Calculated properties

WC run on MnFe3Ni3Co (Pmm2), at 9 GPa finished: electronic density of states near the Fermi level (within about 0.4 eV) = 1.183 states/eV per atom, electron spin polarization in an energy window around EF = -26.69 %, highest spin magnetic moment among all atomic sites = 2.727 μB
vdW-DF-C09 run on Ir2AgCuAl12 (P3m1) finished: electronic density of states near the Fermi level (within about 0.4 eV) = 0.310 states/eV per atom
r2SCAN run on monoclinic IrO4Ru (#14), -4.5% (001) biaxial strain, out-of-plane dimension fixed finished: electronic density of states near the Fermi level (within about 0.4 eV) = 0.492 states/eV per atom, strain energy per atom = 99.95 meV atom⁻¹, average in-plane normal stress (+ tensile, − compressive) = -40.19 GPa
r2SCAN run on Hf3NbO8 (P-4m2), +1.6% biaxial strain in the (110) plane, other dimensions held (remark: doubtful: the average over energy may be far from the value at the Fermi level itself, and can even change the other way) finished: electronic density of states near the Fermi level (within about 0.4 eV) = 0.255 states/eV per atom
LDA run on monoclinic CHfNZr (#6) finished: electronic density of states near the Fermi level (within about 0.4 eV) = 0.242 states/eV per atom
WC run on Co3Bi2S2 (C2/m) finished: electronic density of states near the Fermi level (within about 0.4 eV) = 0.706 states/eV per atom, electron spin polarization in an energy window around EF = -12.66 %, highest spin magnetic moment among all atomic sites = 0.422 μB
PBEsol run on tetragonal Fe7Pd6Pt (#123) finished: electronic density of states near the Fermi level (within about 0.4 eV) = 0.725 states/eV per atom, electron spin polarization in an energy window around EF = -57.65 %, highest spin magnetic moment among all atomic sites = 2.981 μB
r2SCAN run on CoNi3Si2 (Pmc21) finished: electronic density of states near the Fermi level (within about 0.4 eV) = 0.490 states/eV per atom
r2SCAN run on monoclinic Mo2S8SnTi (#12), +2.25% strain applied along the [100] axis finished: electronic density of states near the Fermi level (within about 0.4 eV) = 0.463 states/eV per atom
PBEsol run on trigonal HfN6Ti4Zr (#156) finished: electronic density of states near the Fermi level (within about 0.4 eV) = 0.387 states/eV per atom
revTPSS run on tetragonal BaO2Pd (#123) (remark: doubtful) finished: electronic density of states near the Fermi level (within about 0.4 eV) = 0.402 states/eV per atom
LDA run on trigonal Ag2Au3In3Pd4 (#164), 6 GPa finished: electronic density of states near the Fermi level (within about 0.4 eV) = 0.331 states/eV per atom
GFN1-xTB (tight binding) run on Ti3MoS8 (P-6m2), +1.6% uniaxial strain along [11-20] finished: electronic density of states near the Fermi level (within about 0.4 eV) = 0.553 states/eV per atom, strain energy per atom = 1.641 meV atom⁻¹, stress along the uniaxial loading direction (positive for tension) = 1.695 GPa
LDA run on AuSb2 (Pa-3) finished: electronic density of states near the Fermi level (within about 0.4 eV) = 0.401 states/eV per atom
PBE run on monoclinic GeP8Si5 (#6), biaxially strained by +1.5% in the (010) plane finished: electronic density of states near the Fermi level (within about 0.4 eV) = 0.153 states/eV per atom, strain energy per atom = 3.822 meV atom⁻¹, average in-plane normal stress (+ tensile, − compressive) = 1.928 GPa
optB88-vdW run on trigonal AsB3Ga3N5 (#156) finished: electronic density of states near the Fermi level (within about 0.4 eV) = 0.106 states/eV per atom
PBE run on trigonal Al5As3InN3 (#156), 2 GPa finished: electronic density of states near the Fermi level (within about 0.4 eV) = 0.203 states/eV per atom
PBEsol run on Ag9InSnBi (Amm2), +0.75% uniaxial strain along [100] finished: electronic density of states near the Fermi level (within about 0.4 eV) = 0.287 states/eV per atom, strain energy per atom = 0.131 meV atom⁻¹, stress along the uniaxial loading direction (positive for tension) = 0.374 GPa
PBEsol run on tetragonal Al8LuMn4 (#139), sheared by +1.2% between the [110] and [001] axes finished: electronic density of states near the Fermi level (within about 0.4 eV) = 0.666 states/eV per atom, strain energy per atom = 0.540 meV atom⁻¹, shear stress τ = 1.023 GPa
rev-vdW-DF2 run on orthorhombic MoNb3Se8 (#25), biaxially strained by -3% in the (010) plane (remark: doubtful: the k-mesh, or the interpolation on it, may be too coarse) finished: electronic density of states near the Fermi level (within about 0.4 eV) = 0.644 states/eV per atom
PBE+D3(BJ) run on hexagonal BrCu2P (#187), 2 GPa finished: electronic density of states near the Fermi level (within about 0.4 eV) = 0.346 states/eV per atom
rVV10 run on monoclinic Hf3Si8Ti5 (#6) finished: electronic density of states near the Fermi level (within about 0.4 eV) = 0.392 states/eV per atom
PBEsol run on hexagonal MoS8TaW2 (#187) finished: electronic density of states near the Fermi level (within about 0.4 eV) = 0.173 states/eV per atom
LDA run on cubic cobalt ditelluride (CoTe2) (#205) finished: electronic density of states near the Fermi level (within about 0.4 eV) = 0.705 states/eV per atom